When an interstitial arsenic atom in wurtzite AlN in P6₃mc, hexagonal (electrically neutral, paramagnetic with 1 unpaired e⁻) is calculated with PBEsol (partly with r²SCAN force constants) + T-matrix (remark: not checked against measurements; leaves out scattering by the defect's spin or reorientation), the lowest resonant phonon-scattering frequency (sharp or broad, from the scattering phase shifts) is 3.1 THz.
When a vacancy on the P sublattice of 3C-GaP (q = +1) is calculated with r²SCAN + T-matrix (remark: not checked against measurements; the defect's scattering is probably a little low; a charged defect's resonance can depend on the cell's size; a lower structure may have been missed; this charge state may not be the stable one; rough, as an atom is too loosely held to be harmonic), the lowest resonant phonon-scattering frequency (sharp or broad, from the scattering phase shifts) is 0.87 THz.
We ran HSE06 (partly with r²SCAN force constants) + T-matrix on a substitutional copper impurity at the carbon site in 3C-SiC in F4̄3m, cubic (relaxed off-site Cu, interstitial–vacancy-like configuration, defect charge +3) (remark: not checked against measurements; the defect's scattering is probably a little low; a charged defect's resonance can depend on the cell's size; from a small supercell, whose images affect the defect strongly) and found that its lowest resonant phonon-scattering frequency (sharp or broad, from the scattering phase shifts) is 3.8 THz.
When an interstitial carbon atom in c-BN (charge state -1, 1 unpaired electron) is calculated with PBEsol (partly with r²SCAN force constants) + T-matrix (remark: not checked against measurements; the defect's scattering is probably a little low; a charged defect's resonance can depend on the cell's size; leaves out scattering by the defect's spin or reorientation; from a small supercell, whose images affect the defect strongly), the lowest resonant phonon-scattering frequency (sharp or broad, from the scattering phase shifts) is 7.0 THz.